## orthorhombic antimony selenide in Pnma, orthorhombic
DFT-HSE06 results
calculated band gap: 1.40 eV
measured: band gap 1.2 eV (orthorhombic)

## orthorhombic TaSb3O7 in C2221, orthorhombic
DFT-HSE06 results
calculated band gap: 2.12 eV

## rhombohedral NaSbSe2 in R-3m, rhombohedral
an optimally tuned hybrid with spin-orbit coupling results
calculated band gap: 1.13 eV
measured: NaSbSe2 (Fm-3m): band gap 1.3 eV (298 K, approximate)

## MgP4 in P21/c
evGW0 results
calculated band gap: 1.41 eV